Calculated properties

1. 2H-AlN, Mg_Al-Ca_Al associate, charge -1, spin 1/2, about Cs symmetry, nucleus: Al with 4 N at 1.87 to 1.90 Å, 4.5 Å from the atom with the most spin, mean of 2 alike: HSE06 hybrid DFT (remark: rough, as it's sensitive to the k-mesh; the isotropic part lacks core polarization) ²⁷Al Fermi contact coupling A_iso 3.41 MHz, axial part b of the aluminum-27 hyperfine interaction (A∥ = A_iso + 2b) 1.43 MHz
2. corundum (Al₂O₃), point defect Mn_Al, charge +1, spin 3/2, about C3 symmetry, nucleus: Al with 6 O at 1.85 to 1.97 Å, 3.49 Å from the atom with the most spin, mean of 3 alike: r2SCAN on HSE06 geometries (remark: the isotropic part lacks core polarization) ²⁷Al Fermi contact coupling A_iso 1.03 MHz, axial part b of the aluminum-27 hyperfine interaction (A∥ = A_iso + 2b) 0.53 MHz